DFT results

the surface step Al(hfac)* → Al* + hfac* on Rh(100) (hfac: hexafluoroacetylacetonate) was studied in harmonic transition-state theory on rev-vdW-DF2 (remark: this method missed its lab check on barriers; a lower path, on which other bonds change too, may exist), where its log10 of the forward rate coefficient in s⁻¹ at 200 °C equals -0.3, its log10 of the forward rate coefficient in s⁻¹ at 300 °C equals 2.1, its log10 of the forward rate coefficient in s⁻¹ at 400 °C equals 3.7 and its log₁₀(k_−1/s⁻¹), reverse step, per site with θ = 1 for each reacting adsorbate, T = 300 °C equals 5.2.

V_O near the SiO2/Si(110) interface (0.7 Å into the amorphous SiO2 from interface 1, total charge 0, reaction: Si-Si + H2 → Si-H + H-Si) was studied in RPBE (remark: one path at one site in one model; may include a change elsewhere in the stack; not checked against measurements), where its forward activation energy equals 1.52 eV, its back-reaction barrier, Eb,rev equals 2.16 eV and its ΔE_rxn equals -0.63 eV.

The N-N pair (N_O–N_O) in rutile GeO2 (P4_2/mnm) (charge +1, spin 1/2, about C1 symmetry) was studied in DD-PBE0 on HSE06 geometries (remark: this charge is never the stable one), where its total spin population on the Ge atoms equals 0.04 electrons, its total spin population on the N atoms equals 0.81 electrons and its total spin population on the O atoms equals 0.15 electrons.

Within r2SCAN on HSE06 geometries, N on C's site next to a vacancy of Si in 3C-SiC (F-43m) (3C polytype, charge -1, spin 1, about C3v symmetry, nucleus: C with 3 Si at 1.82 to 1.83 Å, with the most spin, mean of 3 alike) is found to have a Voronoi spin population of the atom of 0.533 electrons.

AlAs (F-43m) with Be on 6.25% of the Al sites (1.4×10²¹ cm⁻³) (periodic array of neutral dopants, at the undoped r2SCAN lattice, no spin-orbit coupling) was studied in LAK on r2SCAN geometries (remark: the same calculation in HSE06 missed its lab check), where its optical effective mass of the undoped host at the same hole concentration in the rigid-band approximation equals 0.593 m0 and its unscreened Drude plasma frequency of the pure host with equivalent rigid-band hole doping equals 1.78 eV.

A Si atom (bonded to 4 O at 1.58 to 1.69 Å; 2.3 Å from the defect's centre; 2.4 Å into the amorphous SiO2 from the interface at the N face (000-1) of GaN) at interstitial H (charge +1; 3.4 Å into the amorphous SiO2 from the interface at the N face (000-1) of GaN) in a stack of SiO2 on polar-face GaN was studied in HSE06 ΔSCF (remark: atoms' shifts narrowly missed their lab check; one small model of the interface; the frozen core made Si's shifts 12% too large in test molecules), where its Si 2p binding energy shift relative to the average inside the defect-free amorphous SiO2 equals 0.74 eV.

Within r2SCAN+rVV10, EtSH adsorbed on bare tetragonal SrTiO3(001), TiO2-ended (coverage 0.83 per nm², intact) (remark: the real surface's reconstruction is left out) is found to have an E_def,surf of 0.11 eV, a ΔE_def of the adsorbate of 0.04 eV, an interaction energy of the deformed adsorbate and surface of -1.20 eV and an Ec^nl contribution to E_ads of -0.30 eV.

Within r2SCAN+rVV10 on rescaled rev-vdW-DF2 geometries, H out-diffusion at the Co/Si-terminated CoSi2(110) surface (the most weakly bound atom of an adsorbed layer of 9.9 H atoms/nm² (8 per cell), with the others left on the surface, from its most stable site up to 2.15 Å deep to that on the surface) (remark: not checked against measurements; the saddle leads to a state with another adatom moved) is found to have an overall energy barrier without zero-point correction of 0.06 eV.